compound  symmetry  system  theory  remark  result
reaction Ir(cyclo[CCH2CH2CHCHCH2CH2CH])(MeCp)* → Ir(MeCp)* + cyclo[CCH2CH2CHCHCH2CH2CH]* on Ir(111) precovered with 3.7 N per nm²  -  1.61 nm² surface supercell  optB88-vdW//rev-vdW-DF2  the same calculation in rev-vdW-DF2 missed its lab check on clean surfaces' barriers; DFT didn't follow the whole path; the clean surface's cell may differ in width; the clean surface's value is doubtful  ΔΔE_TS (covered − clean, each vs. gas phase) 0.78 eV
reaction Ti(CH3)2Cp2(g) + 17 AlH(CH3)2(g) → Al3Ti(s) + 2 AlCp(g) + 12 Al(CH3)3(g) + 17/2 H2(g)  -  -  ωB97M-V with measured sublimation enthalpies and rev-vdW-DF2's formation energy of the solid  this method missed its lab check  ΔH_r at 298 K -6.17 eV
a free-standing (111) film of 6 cation layers cut from monoclinic (P21/c) Hf0.5Zr0.5O2  -  Hf and Zr in alternate planes, bare, doped with 1 Ge for Hf per 49 Å² cell, dopants in the second cation layer  r2SCAN on r2SCAN+rVV10 geometries  not checked against measurements  solution energy E_sol of Ge from rutile-type GeO₂, with release of monoclinic HfO₂ 0.689 eV per Ge; ΔE_vac(doped) − ΔE_vac(undoped) with ΔE_vac taken as dopant-side face minus far face 0.14 eV
ZB GaAs  -  copper-on-gallium substitution next to a boron-on-gallium substitution, charge -2, atom: Cu with 4 As at 2.36 to 2.38 Å, part of the defect  r2SCAN ΔSCF  such values missed their lab check, which had only other elements; one k-point can split like atoms by about 0.3 eV  Cu 2p BE shift referenced to the copper-on-gallium defect with charge -2 -0.01 eV; Cu 2p initial-state CLS vs. Cu_Ga (q = -2) -0.03 eV; final-state relaxation contribution to the Cu 2p BE shift (reference: Cu on the Ga sublattice at charge -2) 0.02 eV
NH₂/NH-terminated β-Si₃N₄(0001) (6.0 and 6.0 nm⁻², respectively)  -  reaction Ta-N-H* + BCl3 → Ta-N-BCl2* + HCl (next cycle's ligand exchange; following N-H* + TaCl5 → N-TaCl4* + HCl and then N-TaCl4* + NH3 → N-TaCl3(NH2)* + HCl and then N-TaCl3(NH2)* + NH3 → N-TaCl2(NH2)2* + HCl and then N-TaCl2(NH2)2* + NH3 → N-TaCl(NH2)3* + HCl and then N-TaCl(NH2)3* + NH3 → N-Ta(NH2)4* + HCl; the grafted Ta is bonded to one NH of the surface), 1.50 nm² surface cell  transition-state theory on rev-vdW-DF2//r2SCAN+rVV10  r2SCAN+rVV10 missed its lab check on barriers; the products lie above the transition state  log10 of the first-order rate constant in s⁻¹ for barrier crossing from the adsorbed state at 100 °C 1.2; log10 of the first-order rate constant in s⁻¹ for barrier crossing from the adsorbed state at 200 °C 3.6; log10 of the first-order rate constant in s⁻¹ for barrier crossing from the adsorbed state at 300 °C 5.2; log10 of the first-order rate constant in s⁻¹ for barrier crossing from the adsorbed state at 400 °C 6.3
(0001)-oriented α-Al₂O₃ with a hydroxylated surface (15.3 bridging OH sites/nm²)  -  band of the C-C stretch of CH3 bonded to C (mixed with the bend of OH bonded to two Al; twist of CH2 bonded to C and Ru; the higher in wavenumber of 2 such; one mode per cell) at the reacting site after the step Ru(dmbd)(CO)3 → Ru(dmbd)(CO)2* + CO (dmbd = 2,3-dimethylbutadiene), 1.4 nm² supercell  r2SCAN+rVV10  such values missed their lab check in r2SCAN+rVV10; the product may have lower forms  harmonic frequency ω 925 cm-1
OH-terminated a-SiO₂, 4.1 OH/nm²  -  etch step (*O)3Si(OH) + HF(g) + NH3(g) → (*O)2SiF(OH) + *OH + NH3(g) (HF breaking the Si-O back bond, with NH3 as the proton's relay), starting geometry around one Si atom: Si-O bonds of 1.59, 1.61, 1.64 and 1.65 Å, in a cell of 1.45 nm²  r2SCAN+rVV10  not checked against measurements; a proton is already shared or passed in the adsorbed state; one patch of a glass that a learned potential made; one site of one small amorphous model; the surface is metastable, as it has a lower form  ΔE_co-ads of the two molecules prior to reaction (negative means binding) -1.83 eV
hydroxylated wurtzite ZnO(10-10) (OH_t 3.0 nm⁻², OH_br 3.0 nm⁻², H₂O 3.0 nm⁻²)  -  F atom (in F5W; bonded to W) of the adsorbed product of the step O-H* + WF6 → O-WF5* + HF, adsorption density 0.75 nm⁻²  r2SCAN+rVV10  the product may have lower forms  F-W bond distance 1.88 Å; z coordinate relative to the highest non-hydrogen atom of the slab without adsorbate 3.3 Å
Si-site vacancy near SiO₂ on Si(001), model #3  -  Δz = 7.6 Å into Si from interface 1, site with coordination 4 (all Si)  HSE06  one site in one model; this method missed its lab check  U_eff (q = +1) 0.38 eV; U_eff (q = 0) 0.52 eV; U_eff (q = -1) 0.28 eV
m-HfO₂(-111) + 0.8 HCl nm⁻² (added to the bare surface)  -  recoil ejection of HfCl from the surface, E_kick = 22.91 eV away from the surface along its normal, on HfCl as a whole incl. bridging ligands, single run, 6 Hf-O and 2 Cl-Hf anchoring bonds, Hf 1.82 Å below the topmost atom, 1.31 nm² cell, 0 K, fragment tracked as kicked atoms with attached ligands, dissociated ones removed  r2SCAN molecular dynamics  -  normal-component kinetic energy of the leaving fragment at 11.8 fs 20.67 eV; normal-component kinetic energy of the leaving fragment at 23.8 fs 17.33 eV; normal-component kinetic energy of the leaving fragment at 37.3 fs 14.03 eV; normal-component kinetic energy of the leaving fragment at 52.3 fs 11.15 eV; normal-component kinetic energy of the leaving fragment at 68.8 fs 8.46 eV; normal-component kinetic energy of the leaving fragment at 88.3 fs 5.77 eV
Te-doped GaSb (F-43m, 2.7×10²⁰ cm⁻³, 1.56% of Sb sites substituted)  -  periodic doping, neutral charge state, lattice vectors held at pristine r2SCAN+rVV10 values, SOC off  r2SCAN  not checked against measurements  penetration of the Fermi level into the rigid conduction band of the undoped host filled with as many electrons 0.424 eV; rigid-band density of states at the Fermi level of the undoped host at the same electron concentration 1.9e+21 per eV per cm³
Al1 C1 V2  P6₃/mmc, #194  chromium diffusion via vacancies, on the Al sublattice, in a pair with one Al vacancy  optB86b-vdW on r2SCAN geometries  -  magnetic moment of Cr at the transition state 2.25 Bohr magnetons
H-covered Si(111)  -  neutral Pb atom on Si's site, surface cell area 1.15 nm²  r2SCAN+rVV10  this method missed its lab check  surface segregation energy relative to the eighth atomic layer (negative when favoured) 0.17 eV; energy of the substituent in layer 2 relative to layer 8 (negative if favourable) -0.07 eV; 8th-to-3rd-layer segregation energy (negative if favourable) -0.13 eV; segregation energy from layer 8 to layer 4, negative if favorable -0.03 eV
Mg1 O1  Fm-3m, #225  platinum-on-magnesium substitution, spin state with total moment 0 μB for defect charge +2 and 1 μB for defect charge +1  HISS  such values missed their lab check  luminescence band width at 0 K for capture of a hole by the defect with charge +1 0.81 eV
monoclinic Ga₂O₃  -  vacancy on the oxygen sublattice next to an indium-on-gallium substitution, charge +1, spin 1/2, on the Ga site with 4 O at a mean 1.84 Å and the O site with 3 Ga at a mean 1.91 Å, about Cs symmetry, nucleus: O with 3 Ga at 1.84 to 1.97 Å, 3.05 Å from the atom with the most spin, mean of 2 alike  DD-PBE0 on HSE06 geometries  this charge is never the stable one  Fermi contact hyperfine coupling a_iso of ¹⁷O -16.4 MHz; axial component of the ¹⁷O hyperfine tensor, (A∥ − A_iso)/2 -3.49 MHz; ¹⁷O quadrupolar coupling constant C_Q 4.22 MHz; site spin magnetisation (Voronoi-cell integration) 0.029 electrons
non-crystalline In–Ga–Zn oxide with [In]:[Ga]:[Zn] = 3:2:1  -  O atom (bonded to 2 In and 2 Ga; 3.72 Å from the defect) at an O vacancy with two H 2.1 and 4.1 Å away (charge +2; as one H on metal and a hydroxyl; the missing O was bonded to 1 In and 2 Ga; the metals nearest to the vacant site are Ga at 2.4 Å, In at 2.5 Å, Ga at 2.6 Å, In at 3.2 Å and In at 3.3 Å)  r2SCAN  such values missed their lab check; a learned potential made the glass  ¹⁷O quadrupolar coupling constant C_Q 2.64 MHz; electric-field-gradient (EFG) asymmetry η 0.65
non-crystalline In–Ga–Zn oxide with [In]:[Ga]:[Zn] = 10:1:1  -  O atom (bonded to 3 In; to 3 In and 1 Zn without the defect; 2.98 Å from the defect) at an O vacancy (charge +2; the missing O was bonded to 2 In and 1 Zn; nearest metals Zn at 1.9 Å, In at 2.2 Å, In at 2.3 Å, In at 3.2 Å and In at 3.5 Å)  HSE06 on r2SCAN geometries  such values missed their lab check; a learned potential made the glass  ¹⁷O quadrupolar coupling constant C_Q 4.21 MHz
GeO₂ in the amorphous state  -  one NH3 molecule, most stable location in one simulation box, center-to-nearest-atom distance in undisturbed glass: 2.49 Å, shortest contact: H···O 1.98 Å  r2SCAN on r2SCAN+rVV10 geometries  not checked against measurements; a learned potential made the glass  E(host + dissolved gas) − E(host) − E(free gas) -0.97 eV
H₂ on the hfac-covered Rh(211) surface (2.2 hfac nm⁻²)  -  1.78 nm² cell, hfac: hexafluoroacetylacetonate  optB88-vdW//rev-vdW-DF2  the same calculation in rev-vdW-DF2 missed its lab check on clean surfaces; it may split as it lands; the search may have missed a lower arrangement of the layer  binding energy to the surface (negative if bound) -0.24 eV
gas-phase oxygen transfer Ir(hfac)(CO) + N2O → IrO(hfac)(CO) + N2  -  hfac: hexafluoroacetylacetonate  ωB97X-D3(BJ)  -  S(TS) − S(separated reactants) at 298 K and 1 bar on the triplet path -147.9 J/(mol K); zero-point component of ΔH‡ for the S = 1 pathway vs. separated reactants -4.5 kJ/mol
surface reaction (CH₃)₃CNH₂_ads → (CH₃)₃CNH_ads + H_ads on Mo(110) with 10.7 × 10¹⁴ cm⁻² of preadsorbed F  -  1.12 nm² surface supercell  optB88-vdW//rev-vdW-DF2  the same calculation in rev-vdW-DF2 missed its lab check on clean surfaces' barriers; the layer rearranges into a higher form than its reference, and a lower one may exist; the layer has a lower arrangement that the search missed  E_TS − E_IS, with the adsorbed reactant as initial state 1.11 eV
aqueous cleavage of the Ga-O bond of Ga(OH)2(H2O)-OSn(OH)3 (a cluster model of an oxide of In, Ga, Zn or Sn, such as IGZO or ITO) by oxalic acid  -  explicit solvation by 3 further H2O, 1 mol dm⁻³ etchant, mechanism in which the metal first coordinates the new ligand  B3LYP-D4/C-PCM  this method missed its lab check; the metal has fewer neighbors than in many solids, so may react far more easily than its film; the metal may hold too few waters; ωB97M-V's barriers on metals are below measured ones; forms with a further bridge, which can be much lower, were left out  rise in G at 25 °C evaluated between the same two points as the ωB97M-V barrier 49.3 kJ/mol
non-crystalline In–Ga–Zn oxide with [In]:[Ga]:[Zn] = 1:4:1  -  Ga atom (with a share of the trapped electrons; neighbours O at 1.89, 1.95 and 1.95 Å; nearest metal Ga at 2.59 Å; 1.56 Å from the defect) at an O vacancy (charge 0; the missing O was bonded to 2 Ga and 1 Zn; nearest metals Ga at 1.5 Å, Ga at 1.6 Å, Zn at 2.2 Å, Zn at 3.6 Å and Zn at 3.6 Å)  r2SCAN  such values missed their lab check; a learned potential made the glass  ⁷¹Ga NMR quadrupolar coupling parameter C_Q -20.4 MHz; electric-field-gradient (EFG) asymmetry η 0.42
the reaction SiHCH3* → CH3* + SiH* on Si/Ti-terminated Ti5Si3(0001)  -  -  optB88-vdW//rev-vdW-DF2  not checked against measurements; the program warned about an electronic state  reaction energy E_rxn, non-interacting separate adsorbates -0.46 eV